DFT results

With r2SCAN+rVV10, we obtain for a shorted capacitor of wurtzite Al0.75Y0.25N (0001) between Zr-ended ZrB2(0001) electrodes (8 cation planes thick, ordered alloy with zigzag chains of the rarer cation, AlB2-type ZrB2 strained to fit the film, abrupt single-domain model) (remark: not checked against measurements; the electrode is strained by up to 5.6%; carriers spilled into the film in r2SCAN+rVV10, so barriers and fields reflect a pinned band edge, not the interface) an out-of-plane internal field E<sub>int</sub> in the film (positive if parallel to the polarization) of 12.6 MV/cm.

With RPBE on r2SCAN+rVV10 geometries, we obtain for a short-circuited metal-ferroelectric-metal capacitor with (001)-oriented Pca21 Hf<sub>0.5</sub>Zr<sub>0.5</sub>O<sub>2</sub> and RuAl(110) electrodes (8 cation planes thick, ordered alloy, CsCl-type RuAl strained to fit the film, abrupt single-domain model, polarization counted from cubic fluorite, with 1/2 O removed and 1/2 N added for each outermost cation at its top interface, polarized toward the top interface) (remark: not checked against measurements) an out-of-plane internal field E<sub>int</sub> in the film (positive if parallel to the polarization) of 0.3 MV/cm.

With r2SCAN+rVV10, we obtain for a polar Pca2_1 ZrO<sub>2</sub>(001) slab between the B faces of two ZrB<sub>2</sub>(0001) electrodes shorted together (sharp-interface monodomain model, 8 cation planes, ZrB<sub>2</sub> (AlB<sub>2</sub> prototype) strained to the film's in-plane cell, cubic fluorite reference for P) (remark: not checked against measurements) an out-of-plane internal field E<sub>int</sub> in the film (positive if parallel to the polarization) of 2.8 MV/cm.

With LDA on r2SCAN+rVV10 geometries, we obtain for a shorted FeCAP made of (111)-oriented Pca21 HfO<sub>2</sub> and Ru(0001) electrodes (6 cation planes thick, hcp Ru strained to fit the film, abrupt single-domain model, polarization counted from cubic fluorite, with 1/2 O added for each outermost cation at its top interface, polarized toward the top interface) (remark: not checked against measurements) an out-of-plane internal field E<sub>int</sub> in the film (positive if parallel to the polarization) of 3.4 MV/cm.

With TASK on r2SCAN+rVV10 geometries, we obtain for a short-circuited metal-ferroelectric-metal capacitor with (001)-oriented Pca21 Hf<sub>0.5</sub>Zr<sub>0.5</sub>O<sub>2</sub> and HfN(110) electrodes (abrupt monodomain MFM stack, ordered alloy of 8 cation layers, rs-HfN strained to the ferroelectric's lattice, P with respect to cubic fluorite) (remark: not checked against measurements; the electrode is strained by up to 5.1%) an out-of-plane internal field E<sub>int</sub> in the film (positive if parallel to the polarization) of -3.5 MV/cm.

With LDA on r2SCAN+rVV10 geometries, we obtain for a short-circuited Pt(111)/wurtzite Al<sub>0.67</sub>Sc<sub>0.33</sub>N(0001)/Pt(111) capacitor (8 cation planes, zigzag-chain alloy, strained fcc platinum electrodes, atomically sharp interfaces, single domain, W interlayer substituting the first metal plane of the top electrode, polarization pointing toward the top electrode) (remark: not checked against measurements; an electrode reconstructed) an out-of-plane internal field E<sub>int</sub> in the film (positive if parallel to the polarization) of -1.5 MV/cm.

Calculations on a shorted capacitor of tetragonal (P42/nmc) Hf0.5Zr0.5O2 (100) between Pt(110) electrodes (8 cation planes thick, ordered alloy, clamped to the polar phase's lattice, pseudocubic indices, fourfold axis in the plane along the polar phase's long axis, fcc Pt strained to fit the film, abrupt single-domain model) with r2SCAN+rVV10 (remark: not checked against measurements; the electrode is strained by up to 5.7%; an electrode reconstructed) yield an out-of-plane electric field strength in the film of 0.2 MV/cm.

With r2SCAN+rVV10, we obtain for a short-circuited metal-ferroelectric-metal capacitor with (001)-oriented Pca21 Hf<sub>0.5</sub>Zr<sub>0.5</sub>O<sub>2</sub> and TaC(110) electrodes (abrupt monodomain MFM stack, ordered alloy of 8 cation layers, rs-TaC strained to the ferroelectric's lattice, P with respect to cubic fluorite) (remark: not checked against measurements) an out-of-plane internal field E<sub>int</sub> in the film (positive if parallel to the polarization) of -6.8 MV/cm.

With PBEsol on r2SCAN+rVV10 geometries, we obtain for a slab of Pca2_1 Hf<sub>0.5</sub>Zr<sub>0.5</sub>O<sub>2</sub>(111) in contact on both sides with the (111) surface of short-circuited rhodium electrodes (6 cation planes thick, ordered alloy, fcc Rh strained to fit the film, abrupt single-domain model, polarization counted from cubic fluorite, with 1 O removed for each outermost cation at its top interface, polarized toward the top interface) (remark: not checked against measurements) an out-of-plane internal field E<sub>int</sub> in the film (positive if parallel to the polarization) of -3.2 MV/cm.

Calculations on a shorted capacitor of polar (Pca21) HfO2 (001) between LaO-ended LaNiO3(001) electrodes (8 cation planes thick, cubic perovskite LaNiO3 strained to fit the film, abrupt single-domain model, polarization counted from cubic fluorite) with LDA on r2SCAN+rVV10 geometries (remark: not checked against measurements; the electrode is strained by up to 6.6%; an electrode reconstructed) yield an out-of-plane internal field E<sub>int</sub> in the film (positive if parallel to the polarization) of -1.9 MV/cm.

With PBEsol on r2SCAN+rVV10 geometries, we obtain for (0001)-oriented wurtzite Al<sub>0.67</sub>Sc<sub>0.33</sub>N sandwiched between bottom Pt(111) and top Au(111) in short circuit (8 cation planes thick, ordered alloy with zigzag chains of the rarer cation, fcc Pt and fcc Au strained to fit the film, abrupt single-domain model, polarized toward the top interface) (remark: not checked against measurements) an out-of-plane internal field E<sub>int</sub> in the film (positive if parallel to the polarization) of -1.5 MV/cm.

With RPBE on r2SCAN+rVV10 geometries, we obtain for a short-circuited Pd(001)/wurtzite Al<sub>0.67</sub>Sc<sub>0.33</sub>N(0001)/Pd(001) capacitor (single-domain ordered-alloy slab with 8 cation planes, minority cations forming zigzag chains, fcc palladium strained to fit the slab, atomically abrupt interfaces) (remark: not checked against measurements; the electrode is strained by up to 6.7%; an electrode reconstructed) an out-of-plane internal field E<sub>int</sub> in the film (positive if parallel to the polarization) of -3.0 MV/cm.

Calculations on a shorted capacitor of tetragonal (P4mm) PbTiO3 (001) between Pt(001) electrodes (17 cation planes thick, ending in TiO2, fcc Pt strained to fit the film, abrupt single-domain model, with Al in place of all the outermost cations at its top interface, polarized toward the top interface) with TASK on r2SCAN+rVV10 geometries (remark: not checked against measurements; carriers spilled into the film in r2SCAN+rVV10, so barriers and fields reflect a pinned band edge, not the interface) yield an out-of-plane internal field E<sub>int</sub> in the film (positive if parallel to the polarization) of -3.4 MV/cm.

With RPBE on r2SCAN+rVV10 geometries, we obtain for a shorted capacitor of polar (Pca21) Hf0.5Zr0.5O2 (001) between Ti-ended TiN(111) electrodes (8 cation planes thick, ordered alloy, rock-salt TiN strained to fit the film, abrupt single-domain model, polarization counted from cubic fluorite, with 1/2 O removed for each outermost cation at its top interface, polarized toward the top interface) (remark: not checked against measurements; the film became distorted at an interface) an out-of-plane internal field E<sub>int</sub> in the film (positive if parallel to the polarization) of -2.9 MV/cm.

Calculations on a shorted capacitor of polar (Pca21) Hf0.5Zr0.5O2 (001) between O-ended IrO2(100) electrodes (8 cation planes thick, ordered alloy, rutile IrO2 strained to fit the film, abrupt single-domain model, polarization counted from cubic fluorite, with 1/2 O added and 1/2 H added for each outermost cation at its top interface, polarized toward the top interface) with PBEsol on r2SCAN+rVV10 geometries (remark: not checked against measurements; sensitive to spin) yield an out-of-plane internal field E<sub>int</sub> in the film (positive if parallel to the polarization) of 0.7 MV/cm.

With TASK on r2SCAN+rVV10 geometries, we obtain for a shorted capacitor of polar (Pca21) Hf0.5Zr0.5O2 (111) between Ru(0001) electrodes (6 cation planes thick, ordered alloy, hcp Ru strained to fit the film, abrupt single-domain model, polarization counted from cubic fluorite, with Mo in place of the metal of the electrode's first plane at its top interface, polarized toward the top interface) (remark: not checked against measurements) an out-of-plane internal field E<sub>int</sub> in the film (positive if parallel to the polarization) of -3.7 MV/cm.

Calculations on a short-circuited Ta(111)/wurtzite Al<sub>0.86</sub>Sc<sub>0.14</sub>N(0001)/Ta(111) capacitor (8-cation-plane alloy film, zigzag-chain minority-cation order, Ta (bcc) strained to match, abrupt contacts, single-domain state) with LDA on r2SCAN+rVV10 geometries (remark: not checked against measurements; an electrode reconstructed) yield an out-of-plane internal field E<sub>int</sub> in the film (positive if parallel to the polarization) of -0.7 MV/cm.

Calculations on a shorted FeCAP made of (001)-oriented Pca21 Hf<sub>0.5</sub>Zr<sub>0.5</sub>O<sub>2</sub> and W(110) electrodes (thickness 8 cation planes, ordered alloy, bcc W electrodes strained onto the film, abrupt single-domain, P with respect to cubic fluorite, top interface with its first electrode layer replaced by Nb, P directed toward the top) with r2SCAN+rVV10 (remark: not checked against measurements) yield an out-of-plane internal field E<sub>int</sub> in the film (positive if parallel to the polarization) of -1.5 MV/cm.

With PBEsol on r2SCAN+rVV10 geometries, we obtain for a short-circuited Zr(0001)/wurtzite ZnO(0001)/Zr(0001) capacitor (8 cation layers, hexagonal close-packed Zr strained to fit the film, single ferroelectric domain) (remark: not checked against measurements; an interface reacted; sensitive to the k-mesh; a band edge is near the Fermi level in r2SCAN+rVV10, so carriers may spill into the film) an out-of-plane internal field E<sub>int</sub> in the film (positive if parallel to the polarization) of -0.2 MV/cm.

With r2SCAN+rVV10, we obtain for a short-circuited Cr(001)/wurtzite AlN(0001)/Cr(001) capacitor (8 cation monolayers, single-domain state, abrupt contacts to body-centred cubic Cr strained onto the film) (remark: not checked against measurements; sensitive to spin) an out-of-plane internal field E<sub>int</sub> in the film (positive if parallel to the polarization) of 0.0 MV/cm.

Calculations on a shorted capacitor of polar (Pca21) ZrO2 (001) between Nb(110) electrodes (8 cation planes thick, bcc Nb strained to fit the film, abrupt single-domain model, polarization counted from cubic fluorite) with r2SCAN+rVV10 (remark: not checked against measurements) yield an out-of-plane internal field E<sub>int</sub> in the film (positive if parallel to the polarization) of -1.3 MV/cm.